Simulation summary

Mo_Sn in rutile tin dioxide (charge 0, spin 1, approx. C2h) was studied in DD-PBE0 on HSE06 geometries, where its net spin on all the Mo atoms equals 1.62 electrons, its net spin on all the O atoms equals 0.32 electrons and its net spin on all the Sn atoms equals 0.06 electrons. Mo_Ti in rutile titanium dioxide [P42/mnm] (Q = +1, S = 1/2, point group ~Cs) was studied in DD-PBE0 on HSE06 geometries (remark: its structure isn't quite that of the measured centre), where its net spin on all the Mo atoms equals 0.75 electrons, its net spin on all the O atoms equals 0.14 electrons and its net spin on all the Ti atoms equals 0.11 electrons.